Simulation summary

tetragonal AlRhRuNb [P4mm], (110) face, 8.5 Å film | PET-OMat-S (machine-learned potential) | surface energy 2.0 J/m²
trigonal ZnPd6La2 [P-3m1], (10-10) face, 9.9 Å film | r2SCAN+SOC | surface energy 1.4 J/m²
perovskite barium hafnium sulfide, (001) face, 13.8 Å film | PBEsol | surface energy 0.7 J/m²
Pt4Ag [C2/m], (110) surface, 7.8 Å film | TM (remark: doubtful: it includes the strain energy of another functional's geometry) | surface energy 2.3 J/m²
Cd3Hg2S4Te [Imm2], (010) surface, 8.5 Å film | vdW-DF2 (remark: doubtful: it includes the strain energy of another functional's geometry) | surface energy 0.3 J/m²
SrZn2Sn2 [P21/m], (010) surface, 4.5 Å film | r2SCAN | surface energy 0.7 J/m²
tetragonal SnHf8 [I4/mmm], (100) face, 9.5 Å film | HISS (remark: doubtful: it includes the strain energy of another functional's geometry) | surface energy 2.3 J/m²
tetragonal indium arsenide [P42/mnm], (001) face, 6.5 Å film | PBEsol | surface energy 0.5 J/m² [measured: InAs (F-43m): surface energy = 0.43 J/m² (single crystal, (110) face, indentation)]
monoclinic Ge11C [C2], (100) face, 8.1 Å film | WC (remark: doubtful: it includes the strain energy of another functional's geometry) | surface energy 0.7 J/m²
MgNiN [P4/mmm], (110) surface, 8.8 Å film | r2SCAN (remark: doubtful) | surface energy 0.9 J/m²
orthorhombic GaBiO3 [Pmc21], (010) face, 17.6 Å film | r2SCAN | surface energy 1.1 J/m²
KInH [R-3m], (11-20) surface, 5.1 Å film | HSE06 (remark: doubtful: it includes the strain energy of another functional's geometry) | surface energy 0.3 J/m²